Calculated properties

GaPO4 (10-10) (P3121) grown on BaNiO3 (10-10) (P63/mmc) by r²SCAN+rVV10 -> separation work 0.82 J m-2, interface dipole barrier 2.32 eV
W$_{2}$C(010) (Pbcn) on top of Ca$_{2}$Al$_{2}$O$_{5}$(010) (Ima2) by r²SCAN+rVV10 (remark: this method failed a lab check: work of separation) -> separation work 2.24 J m-2
Al$_{2}$O$_{3}$(01-12) (R-3c) on top of GeO$_{2}$(10-11) (P3$_{1}$21) by r²SCAN+rVV10 -> separation work 1.90 J m-2, interface dipole barrier -0.75 eV
Cmce CoGe2(110) on P-4m2 InGaP2(100) [zincblende (110)] by r²SCAN+rVV10 (remark: this method failed a lab check: work of separation) -> separation work 1.51 J m-2
Ni$_{3}$Sn$_{4}$(100) (C2/m) on top of PrB$_{6}$(111) (Pm-3m) by r²SCAN+rVV10 (remark: the work of separation and contact potential missed their lab checks) -> separation work 1.74 J m-2, work function difference (film minus the substrate) 0.43 eV
Cr(110) in contact with LiTaO$_{3}$(11−20) by r²SCAN+rVV10 (remark: this method failed a lab check: a work of adhesion's change between two substrates) -> ideal work of separation (W$_{sep}$) 1.80 J m-2, adhesion work (no more than twice the surface energy of the metal) 1.80 J m-2, equilibrium contact angle 115 degrees
Pnma GdScO3(110) on Cmc21 Si2N2O(100) by r²SCAN+rVV10 -> separation work 3.21 J m-2, interface dipole barrier -2.20 eV
Ti$_{3}$B$_{4}$(001) (Immm) on top of NbAs(001) (I4$_{1}$md) by r²SCAN+rVV10 (remark: the work of separation and contact potential missed their lab checks) -> separation work 2.38 J m-2, work function difference (film minus the substrate) -0.63 eV